BaPtSnGe2 (I4mm) by MACE-MPA-0 (machine-learned potential) => lowest optical phonon at the zone centre (negative if imaginary) 61.50 cm⁻¹
Ba2AgCu (R3m), -3% biaxial strain in the (11-20) plane, other dimensions held by r²SCAN+rVV10+SOC => density of states within about 0.2 eV of the Fermi level 0.679 states/eV per atom, mean Fermi velocity 3.681 10⁵ m/s, energy relative to the unstrained cell 9.176 meV/atom, mean in-plane stress, positive in tension -1.375 GPa
MnCr2CuN (P4/mmm) by HSE06 hybrid DFT (remark: without LO-TO splitting) => top optical phonon 552 cm-1
ordered Hg0.5Cd0.5S (Cm) by r²SCAN-L => volume 26.2 Å³/atom
tungstenite (tungsten disulphide) (P63/mmc), (0001)-plane biaxial strain: +0.75% by r²SCAN+D3(BJ) => strain normal to the (0001) plane -0.266 %
CaRuCoSi2 (I-4m2) by DFT-LDA => density of states within about 0.2 eV of the Fermi level 0.545 states/eV per atom
Na2Ca2SbBi (P4mm) by SCAN => energy of formation -0.71 eV/atom
ordered GaP0.5As0.25Sb0.25 (P3m1) by optB88-vdW => elastic constant C44 31.10 GPa, Poisson's ratio (Hill average) 0.247, Vickers hardness (empirical estimate) 5.562 GPa, longitudinal speed of sound in a polycrystal 4.884 km/s, transverse speed of sound in a polycrystal 2.832 km/s, elastic Debye temperature 323.1 K
scheelite-type YVO4 (I41/a) by r2SCAN meta-GGA => elastic constant C44 61.83 GPa, highest zone-centre vibration of the computed cell 846.6 cm⁻¹, Poisson's ratio (Hill average) 0.317, longitudinal speed of sound in a polycrystal 7.116 km/s, transverse speed of sound in a polycrystal 3.682 km/s, elastic Debye temperature 538.5 K; vs expt.: YVO4 (I41/amd): Poisson's ratio 0.33 (single crystal, Nd-doped)
LaOs2Al2B (P4/mmm) by DFT (PBEsol) => density of states within about 0.2 eV of the Fermi level 0.340 states/eV per atom, shear modulus (Hill average) 108.8 GPa, Young's modulus (Hill average) 266.3 GPa, elastic constant C11 394.3 GPa, elastic constant C12 96.58 GPa, elastic constant C13 60.39 GPa
AgSbTe2 (Pnma) by DFT (PBEsol) => lowest optical phonon at the zone centre (negative if imaginary) 10.75 cm⁻¹
SrIrNiB2 (I-4m2) by MACE-MPA-0 (machine-learned potential) => energy of formation -0.40 eV/atom
ordered TaSi0.5Ge0.5 (Cmmm) by DFT (PBEsol) => density of states within about 0.2 eV of the Fermi level 0.411 states/eV per atom, mean Fermi velocity 7.506 10⁵ m/s, shear modulus (Hill average) 82.41 GPa, Young's modulus (Hill average) 215.1 GPa, Poisson's ratio (Hill average) 0.305, longitudinal speed of sound in a polycrystal 4.931 km/s
stannite Cu2HgSiTe4 (I-42m) by r2SCAN meta-GGA => elastic constant C44 33.49 GPa, Poisson's ratio (Hill average) 0.293, longitudinal speed of sound in a polycrystal 3.580 km/s, transverse speed of sound in a polycrystal 1.937 km/s, elastic Debye temperature 211.9 K
Rb4CdP2 (R-3m) by SevenNet-0 (machine-learned potential) => lowest optical phonon at the zone centre (negative if imaginary) 42.02 cm⁻¹
Cu2CdSiO3Se (Cm) by r²SCAN+rVV10 (remark: doubtful: it includes the strain energy of another functional's geometry) => energy of formation -1.27 eV/atom